{"formula": "tin-doped InP (F-43m) with a dopant concentration of 7.3×10²⁰ atoms/cm³ (3.7% of the indium replaced)", "case": "ordered neutral dopants, r2SCAN+rVV10 lattice parameters of the pristine host, spin-orbit coupling neglected", "xc": "r2SCAN", "remark": "not checked against measurements", "band velocity relative to the undoped band's (corrected for the array's band folding, at the Fermi surface)": 0.99, "spectral weight kept by the unfolded band (at the Fermi surface) [%]": 93, "share of the band on Sn (at the Fermi surface) [%]": 9.6, "share of the band on the replaced atom before doping (at the Fermi surface) [%]": 2.3}
{"formula": "P-4m2 Si₃Ge doped with 1.5×10²¹ cm⁻³ Al (4.17% of the Si sites)", "case": "ordered alloy, periodic array of neutral dopants, site beside 2 Si and 2 Ge, at the undoped r2SCAN lattice, site symmetry mm2, no spin-orbit coupling", "xc": "r2SCAN", "remark": "not checked against measurements; another form is close in energy, and other methods may prefer it", "band velocity relative to the undoped band's (corrected for the array's band folding, at the Fermi surface)": 0.98, "spectral weight kept by the unfolded band (at the Fermi surface) [%]": 79, "share of the band on Al (at the Fermi surface) [%]": 5.4, "share of the band on the replaced atom before doping (at the Fermi surface) [%]": 2.8}
{"formula": "2H-stacked MoS₂ (P63/mmc) in which phosphorus substitutes for 2.08% of the sulfur atoms (impurity density 7.7×10²⁰ cm⁻³)", "case": "bulk layered host at its undoped r2SCAN+rVV10 lattice constants, regularly spaced neutral dopants, without spin-orbit effects", "xc": "r2SCAN on r2SCAN+rVV10 geometries", "remark": "not checked against measurements", "band velocity relative to the undoped band's (corrected for the array's band folding, at the Fermi surface)": 0.95, "spectral weight kept by the unfolded band (at the Fermi surface) [%]": 82, "share of the band on P (at the Fermi surface) [%]": 6.6, "share of the band on the replaced atom before doping (at the Fermi surface) [%]": 0.7}
{"formula": "4H-SiC:Sn (P63mc, [Sn] = 1.0×10²¹ cm⁻³, 2.08% of C sites)", "case": "uncharged dopants in a regular array, each on a hexagonal site next to 4 silicon atoms, r2SCAN lattice as before doping, 3m symmetry at the dopant, SOC ignored", "xc": "r2SCAN", "remark": "not checked against measurements; another form is close in energy, and other methods may prefer it", "band velocity relative to the undoped band's (corrected for the array's band folding, conduction band, at the level that one electron per dopant would reach)": 0.96, "spectral weight kept by the unfolded band (conduction band, at the level that one electron per dopant would reach) [%]": 93, "share of the band on Sn (conduction band, at the level that one electron per dopant would reach) [%]": 3.9, "share of the band on the replaced atom before doping (conduction band, at the level that one electron per dopant would reach) [%]": 0.4}
{"formula": "Si (Fd-3m) with Sb on 1.56% of the Si sites (7.7×10²⁰ cm⁻³)", "case": "periodic array of neutral dopants, at the undoped r2SCAN lattice, no spin-orbit coupling", "xc": "r2SCAN", "remark": "not checked against measurements", "band velocity relative to the undoped band's (corrected for the array's band folding, at the Fermi surface)": 1, "spectral weight kept by the unfolded band (at the Fermi surface) [%]": 93, "share of the band on Sb (at the Fermi surface) [%]": 5.5, "share of the band on the replaced atom before doping (at the Fermi surface) [%]": 1.6}
{"formula": "P-4m2 phase of Si₃Ge with arsenic substituted for 0.694% of its silicon atoms (2.5×10²⁰ dopants per cm³)", "case": "ordered alloy, periodic array of neutral dopants, site beside 2 Si and 2 Ge, at the undoped r2SCAN lattice, site symmetry mm2, no spin-orbit coupling", "xc": "r2SCAN", "remark": "not checked against measurements; another form is close in energy, and other methods may prefer it", "band velocity relative to the undoped band's (corrected for the array's band folding, at the Fermi surface)": 1, "spectral weight kept by the unfolded band (at the Fermi surface) [%]": 98, "share of the band on As (at the Fermi surface) [%]": 1.2, "share of the band on the replaced atom before doping (at the Fermi surface) [%]": 0.5}
{"formula": "4H-SiC:Sb (P63mc, [Sb] = 1.3×10²¹ cm⁻³, 2.78% of Si sites)", "case": "neutral dopant in a periodic supercell, quasi-cubic site with 4 C neighbors, undoped r2SCAN lattice parameters, 3m site symmetry, without SOC", "xc": "LAK on r2SCAN geometries", "remark": "not checked against measurements; another form is close in energy, and other methods may prefer it", "band velocity relative to the undoped band's (corrected for the array's band folding, at the Fermi surface)": 1, "spectral weight kept by the unfolded band (at the Fermi surface) [%]": 97, "share of the band on Sb (at the Fermi surface) [%]": 8.1, "share of the band on the replaced atom before doping (at the Fermi surface) [%]": 1.9}
{"formula": "Tl-doped Ge (Fd-3m, 3.12 at.% substitutional Tl, 1.4×10²¹ cm⁻³)", "case": "non-SOC calculation, ordered array of neutral impurities, host at its undoped r2SCAN lattice constants, conduction band edge defined at L", "xc": "r2SCAN", "remark": "not checked against measurements", "band velocity relative to the undoped band's (corrected for the array's band folding, at the Fermi surface)": 1.01, "spectral weight kept by the unfolded band (at the Fermi surface) [%]": 74, "share of the band on Tl (at the Fermi surface) [%]": 8.3, "share of the band on the replaced atom before doping (at the Fermi surface) [%]": 3.1}
{"formula": "Si:Ge (Fd-3m, [Ge] = 9.2×10²⁰ cm⁻³, 1.85% of Si sites)", "case": "periodic dopants in the neutral charge state, lattice vectors of the r2SCAN-relaxed undoped host, spin-orbit effects omitted", "xc": "LAK on r2SCAN geometries", "remark": "not checked against measurements", "band velocity relative to the undoped band's (corrected for the array's band folding, conduction band, at the level that one electron per dopant would reach)": 1, "spectral weight kept by the unfolded band (conduction band, at the level that one electron per dopant would reach) [%]": 100, "share of the band on Ge (conduction band, at the level that one electron per dopant would reach) [%]": 2.0, "share of the band on the replaced atom before doping (conduction band, at the level that one electron per dopant would reach) [%]": 1.9}
{"formula": "hexagonal SiC (4H, P6₃mc) containing 3.8×10²⁰ Sb atoms/cm³ in place of 0.781% of the Si atoms", "case": "uncharged dopants in a regular array, each on a hexagonal site next to 4 carbon atoms, r2SCAN lattice as before doping, 3m symmetry at the dopant, SOC ignored", "xc": "LAK on r2SCAN geometries", "remark": "not checked against measurements; another form is close in energy, and other methods may prefer it", "band velocity relative to the undoped band's (corrected for the array's band folding, at the Fermi surface)": 1.02, "spectral weight kept by the unfolded band (at the Fermi surface) [%]": 88, "share of the band on Sb (at the Fermi surface) [%]": 4.9, "share of the band on the replaced atom before doping (at the Fermi surface) [%]": 0.6}
{"formula": "3C-SiC (F-43m) containing 3.0×10²¹ cm⁻³ of substitutional B_Si (6.25% of the Si sublattice)", "case": "periodic dopants in the neutral charge state, lattice vectors of the r2SCAN-relaxed undoped host, spin-orbit effects omitted", "xc": "TASK on r2SCAN geometries", "remark": "not checked against measurements", "band velocity relative to the undoped band's (corrected for the array's band folding, at the Fermi surface)": 1.02, "spectral weight kept by the unfolded band (at the Fermi surface) [%]": 90, "share of the band on B (at the Fermi surface) [%]": 3.0, "share of the band on the replaced atom before doping (at the Fermi surface) [%]": 1.7}
{"formula": "W-doped β-Ga₂O₃ (C2/m, 4.17% of Ga sites substituted, 1.6×10²¹ cm⁻³)", "case": "periodically repeated neutral dopants, site with 6 O neighbors and point symmetry m, r2SCAN lattice constants of the pristine host, no SOC", "xc": "LAK on r2SCAN geometries", "remark": "not checked against measurements; dopant states pin the Fermi level, so the carrier count is an estimate", "band velocity relative to the undoped band's (corrected for the array's band folding, conduction band, at the level that one electron per dopant would reach)": 0.99, "spectral weight kept by the unfolded band (conduction band, at the level that one electron per dopant would reach) [%]": 97, "share of the band on W (conduction band, at the level that one electron per dopant would reach) [%]": 0.8, "share of the band on the replaced atom before doping (conduction band, at the level that one electron per dopant would reach) [%]": 2.1}
{"formula": "tin-doped SiGe (F-43m) with a dopant concentration of 2.2×10²⁰ atoms/cm³ (0.926% of the germanium replaced)", "case": "ordered alloy, periodic dopants in charge state q = 0, undoped lattice parameters from r2SCAN, w/o SOC", "xc": "r2SCAN", "remark": "not checked against measurements", "band velocity relative to the undoped band's (corrected for the array's band folding, conduction band, at the level that one electron per dopant would reach)": 1, "spectral weight kept by the unfolded band (conduction band, at the level that one electron per dopant would reach) [%]": 99, "share of the band on Sn (conduction band, at the level that one electron per dopant would reach) [%]": 0.5, "share of the band on the replaced atom before doping (conduction band, at the level that one electron per dopant would reach) [%]": 0.5}
{"formula": "ZnO:Zr (P6_3mc, N_Zr = 8.8×10²⁰ cm⁻³, substitutional on 2.08% of the Zn sublattice)", "case": "periodic dopants in the neutral charge state, lattice vectors of the r2SCAN-relaxed undoped host, spin-orbit effects omitted", "xc": "TASK on r2SCAN geometries", "remark": "not checked against measurements", "band velocity relative to the undoped band's (corrected for the array's band folding, at the Fermi surface)": 0.99, "spectral weight kept by the unfolded band (at the Fermi surface) [%]": 97, "share of the band on Zr (at the Fermi surface) [%]": 0.9, "share of the band on the replaced atom before doping (at the Fermi surface) [%]": 0.9}
{"formula": "InP (space group F-43m) doped with Te to 1.2×10²¹ cm⁻³ (6.25% substitution of P)", "case": "ordered neutral dopants, r2SCAN+rVV10 lattice parameters of the pristine host, spin-orbit coupling neglected", "xc": "TASK on r2SCAN geometries", "remark": "not checked against measurements", "band velocity relative to the undoped band's (corrected for the array's band folding, at the Fermi surface)": 1.02, "spectral weight kept by the unfolded band (at the Fermi surface) [%]": 88, "share of the band on Te (at the Fermi surface) [%]": 1.7, "share of the band on the replaced atom before doping (at the Fermi surface) [%]": 2.9}
{"formula": "InGaZnO₄ in the R3m structure with 2.78% Se occupancy of the O positions (dopant density 1.4×10²¹ cm⁻³)", "case": "crystal with Ga and Zn in separate layers, periodic array of neutral dopants, site beside 1 Ga and 3 Zn, at the undoped r2SCAN lattice, site symmetry m, no spin-orbit coupling", "xc": "HSE06 on r2SCAN geometries", "remark": "not checked against measurements; another form is close in energy, and other methods may prefer it", "band velocity relative to the undoped band's (corrected for the array's band folding, conduction band, at the level that one electron per dopant would reach)": 1.01, "spectral weight kept by the unfolded band (conduction band, at the level that one electron per dopant would reach) [%]": 95, "share of the band on Se (conduction band, at the level that one electron per dopant would reach) [%]": 1.7, "share of the band on the replaced atom before doping (conduction band, at the level that one electron per dopant would reach) [%]": 1.2}